formula & symmetry & system & theory & remark & result \\
\hline
ordered Ti$_{5}$Si$_{0.5}$Ge$_{0.5}$ & C2/m, #12 & - & PET-OMAD-S (machine-learned potential) & - & bulk modulus 111 GPa \\
Sr$_{2}$LaInTe$_{4}$ & P2/m, #10 & neutral La-on-Sr antisite (site 1 of 2), periodic cell with 32 atoms & HSE06 & doubtful & net spin moment of the cell 0.000 μB; largest spin moment on one atom 0.000 μB \\
Ti$_{4}$Ni$_{7}$Ge$_{6}$ & Im$\bar{3}$m, #229 & Ni-site Zn (6-fold site), substitution level 1/14 & LDA & doubtful: it includes the strain energy of another functional's geometry & substitution energy 1.88 eV \\
ordered Sn$_{0.5}$Ge$_{0.5}$O$_{2}$ & Pmmm, #47 & (001) slab, film thickness 9.8 Å & rigid-ion Morse (force field) & - & surface energy 1.92 J/m2 \\
Hf5NbN6 & R32 & - & r2SCAN & - & energy of formation -1.76 eV/atom \\
ζ-Cu$_{10}$Sn$_{3}$ & P6$_{3}$/m, #176 & Cu-site Au (site 1 of 4), substitution level 1/20 & WC & - & density of states within about 0.4 eV of the Fermi level 0.228 states/eV per atom \\
AlB2-type zirconium diboride & P6/mmm, #191 & Zr-site Ag, substitution level 1/8 & r2SCAN & - & lattice constant a 3.158 Å; lattice constant c 3.584 Å; mean distance from the doped site to its 12 nearest neighbours 2.591 Å; change in volume per atom 0.369 % \\
Ba$_{2}$Ga$_{2}$Al$_{2}$Se$_{7}$S & Cm, #8 & - & PBEsol & - & shear modulus (Hill average) 16.88 GPa; Young's modulus (Hill average) 42.85 GPa; highest zone-centre vibration of the computed cell 425.4 cm⁻¹; energy of mixing from BaGaAlS4 and BaGaAlSe4 in the P4/nbm structure 2.189 meV/atom; Poisson's ratio (Hill average) 0.269; longitudinal speed of sound in a polycrystal 3.438 km/s \\
ScAgP2O7 & C2 & As substituting for P, 1 in 6 & PET-OMat-S (machine-learned potential) & - & substitution energy 3.86 eV \\
FeAl$_{5}$ & I4/mcm, #140 & neutral Al-on-Fe antisite, periodic cell with 24 atoms & WC & - & density of states within about 0.4 eV of the Fermi level 0.421 states/eV per atom \\
LaScPd$_{2}$Ga$_{2}$ & - & thin film exposing the (10$\bar{1}$0) face, with a thickness of about 12 Å & optPBE-vdW & - & density of states within about 0.2 eV of the Fermi level 0.815 states/eV per atom \\
Sn2Ge6Se6TeS & Imm2 & - & PET-OMat-S (machine-learned potential) & - & volume 24.9 Å³/atom \\
Pd$_{2}$AuBi & - & thin film exposing the (110) face, ca. 9 Å thick, outermost gold exchanged for copper & HSE12s & - & work function 4.53 eV \\
TiMoC & R3m, #160 & C-site S (site 2 of 2), substitution level 1/8 & HSE06 & - & substitution energy 0.77 eV \\
La$_{3}$RhNi$_{2}$Sn$_{3}$ & - & thin film exposing the (10$\bar{1}$0) face, about 13 Å thick, orientation given in the ordered crystal's axes, with yttrium in place of the outermost lanthanum & PBEsol & - & density of states within about 0.2 eV of the Fermi level 0.591 states/eV per atom \\
Zr$_{6}$MnIn$_{2}$ & P$\bar{6}$2m, #189 & neutral vacancy on the Zr sublattice (14-fold site), periodic cell with 27 atoms & r2SCAN & - & largest shift of a host atom 0.365 Å \\
TiNiGe$_{2}$ & P4/nmm, #129 & (101) slab, film thickness 10.1 Å & r2SCAN+rVV10 & - & work function 4.86 eV \\
ordered Hf$_{0.25}$Zr$_{0.75}$P & Pm$\bar{3}$m, #221 & neutral P-on-Hf antisite, periodic cell with 32 atoms & r2SCAN & - & mean outward shift of the defect site's first shell of neighbours -0.172 Å; largest shift of a host atom 0.172 Å \\
BiSbS$_{3}$ & C2/m, #12 & two-dimensional structure, thickness 1 layer & HSE06+D3 & - & calculated band gap 2.05 eV \\
Y$_{5}$HfN$_{6}$ & C2/m, #12 & (010) slab, film thickness 15.2 Å & PBEsol & - & work function 2.25 eV \\
Cs$_{2}$SrSn$_{2}$Se$_{4}$ & C2/m, #12 & - & SevenNet-0 (machine-learned potential) & - & energy of formation -1.11 eV/atom \\
Fe$_{5}$Co$_{4}$ & I4/mmm, #139 & (100) slab, film thickness 8.4 Å & r2SCAN & - & surface energy 2.89 J/m2 \\
alpha-bismuth & - & Y at a substitutional site, substitution level 1/32 & vdW-DF3-opt2 & doubtful & density of states within about 0.4 eV of the Fermi level 0.251 states/eV per atom \\
Al6Sb5As & P-62m & - & PBEsol & - & bulk modulus 69 GPa \\
Mg2NbRh4In & P4/mmm & Ga substituting for In, 1 in 4 & r2SCAN & - & substitution energy -0.33 eV \\
Zr2TiAl & Fm-3m & (110) surface, 4.8 Å film & r2SCAN & - & density of states within about 0.2 eV of the Fermi level 1.066 states/eV per atom; spin polarisation near the Fermi level 18.91 %; largest spin moment on one atom 1.489 μB \\
Sr$_{2}$CaAg$_{6}$ & - & thin film exposing the (10$\bar{1}$0) face, ~7 Å thick ({11-20} of the parent hexagonal lattice), outermost Ag replaced by Cu & r2SCAN & doubtful & density of states within about 0.2 eV of the Fermi level 0.321 states/eV per atom \\
manganese tetraboride & Pnnm, #58 & (010) slab, film thickness 8.0 Å & LDA & - & work function 6.11 eV \\
LuMn$_{2}$Ge$_{2}$ & I4/mmm, #139 & (100) slab, film thickness 5.8 Å & PBEsol & - & net moment 0.85 μB/atom \\
In$_{5}$GaP$_{4}$Sb$_{2}$ & C222, #21 & neutral interstitial P, pure-element reservoirs, 24-atom supercell & MS1 & doubtful: it includes the strain energy of another functional's geometry & defect formation energy 2.63 eV \\
NaSrRu2O6 & Pmc21 & neutral Sr-on-Na antisite, 40-atom cell & r2SCAN & - & mean outward shift of the defect site's first shell of neighbours 0.025 Å; largest shift of a host atom 0.154 Å \\
NaCrSe$_{2}$ & P$\bar{3}$m1, #164 & neutral vacancy on the Na sublattice, periodic cell with 36 atoms & r2SCAN & - & net spin moment of the cell 26.05 μB; largest spin moment on one atom 3.087 μB \\